DFT results

Formula  System  Method  Remark  ¹⁷O C_Q [MHz]
low-density a-InGaZnO₄ model with ρ = 5.53 g·cm⁻³  O atom (bonded to 1 In, 1 Ga and 2 Zn; 2.99 Å from the defect) at interstitial H (charge -1; as a hydroxyl; nearest metals Zn at 2.5 Å, Zn at 2.5 Å, Zn at 2.7 Å, Zn at 3.2 Å and Zn at 3.6 Å)  HSE06 on r²SCAN geometries  such values missed their lab check; a learned potential made the glass; it may ionize in a larger cell; metals trap two of the electrons, and in HSE06 such forms are almost never as stable as charge +1; includes a lasting rearrangement of the glass  -2.67